Calculated properties

Sn₈AgCuPd₂ [I4/mmm] by MACE-MPA-0 (machine-learned potential) -> E_f -0.18 eV atom⁻¹